Computed values

Task: estimate the rev-vdW-DF2 result for the BiRh(O2CCF3)4 crystal (Pna2_1 molecular solid, Z = 4).
Answer: shortest intermolecular d(Rh···O) 2.61 Å